Calculated properties

1. ZnTe (zinc telluride), +1% uniaxial strain along [111]: PBEsol lowest zone-center optical phonon frequency (negative if imaginary) 178.1 cm^-1, average lattice thermal conductivity at 300 K 21.48 W m⁻¹ K⁻¹, κL perpendicular to c at 300 K 21.41 W m⁻¹ K⁻¹, lattice thermal conductivity parallel to c (300 K) 21.62 W m⁻¹ K⁻¹, average lattice thermal conductivity of the isotopically pure crystal at 300 K 22.61 W m⁻¹ K⁻¹ [experiment: unstrained ZnTe (F-43m): thermal conductivity = 0.18 W/(cm K) (300 K, lattice part)]
2. FeMn3B2 [Fmm2], +2% biaxial strain in the (001) plane: LDA density of states N(E) averaged over approximately EF ± 0.2 eV 1.064 states/eV per atom, E(ε) − E(0) 7.741 meV atom⁻¹, average of the two in-plane principal stresses (tension taken as positive) 7.943 GPa
3. Zr3CoNi2Zn3 [P-62m]: PBEsol+SOC net magnetization 0.00 μB/atom
4. Rb4SSe [R-3m]: HSE06 computed band gap 2.77 eV
5. orthorhombic PtGe2 (platinum digermanide) [#58], +1% biaxial strain in the (001) plane: r²SCAN density of states N(E) averaged over approximately EF ± 0.2 eV 0.358 states/eV per atom, E(ε) − E(0) 2.669 meV atom⁻¹, average of the two in-plane principal stresses (tension taken as positive) 2.527 GPa
6. trigonal Al1 As1 Ga5 P5 [#156]: r²SCAN theoretical density 4.047 g/cc, ⟨dNN⟩ 2.373 Å, cell parameter a 3.869 Å, unit-cell parameter c 19.16 Å, ⟨dNN⟩ (P site, 4-fold coordination) 2.370 Å
7. MgTiF6 [Fm-3m], on the lattice of MgHfF6: r2SCAN0 computed minimum direct band gap 7.836 eV
8. hexagonal Al1 Cu1 Hf1 [#187]: PBEsol product of resistivity and electron mean free path in the ab plane 15.26 10⁻¹⁶ Ω m², ρλ figure of merit for c-axis transport 11.59 10⁻¹⁶ Ω m², Poisson's ratio (Voigt–Reuss–Hill average) 0.253, longitudinal sound speed in the polycrystalline material 5.063 km/s, aggregate shear-wave velocity VS 2.910 km/s, elastic-constant Debye temperature TD 381.6 K
9. trigonal Hg6 S2 Se1 Te3 [#156]: PBEsol elastic stiffness c44 11.73 GPa, Poisson's ratio (Voigt–Reuss–Hill average) 0.368, longitudinal sound speed in the polycrystalline material 2.873 km/s, aggregate shear-wave velocity VS 1.315 km/s, elastic-constant Debye temperature TD 141.4 K
10. rhombohedral Fe1 Ir4 [#166]: r²SCAN theoretical density 19.75 g/cc, ⟨dNN⟩ 2.651 Å, cell parameter a 2.707 Å, unit-cell parameter c 32.76 Å, ⟨dNN⟩ (Fe site, 12-fold coordination) 2.663 Å
11. cubic Ba3 In1 O1 [#221]: LDA+U incompressibility 41 GPa
12. orthorhombic Al1 Mg1 [#47]: r²SCAN intrinsic resistivity at 300 K 4.6 μΩ-cm [experiment: Al1 Mg1 (phase not stated): resistivity = 38 μΩ cm]
13. trigonal Mo3 N4 W1 [#156]: PBEsol (remark: doubtful) intrinsic resistivity at 300 K 70.1 μΩ-cm
14. CuF3 [R-3c], -2.4% biaxial strain in the (10-10) plane: PET-OMAD-S+D3(BJ) (machine-learned potential) E(ε) − E(0) 4.461 meV atom⁻¹, average of the two in-plane principal stresses (tension taken as positive) -2.674 GPa
15. Hf3Zr2TiSn2 [Fmmm]: LDA average volume per atom 20.0 Å³ per atom
16. tetragonal Ni2 Rh1 Sc1 [#123], on the lattice of ScRhPt2: LDA density of states N(E) averaged over approximately EF ± 0.2 eV 1.340 states/eV per atom, ⟨vF⟩ 2.317 10⁵ m/s, spin polarisation near the Fermi level -20.46 %, maximum local spin moment 0.300 μB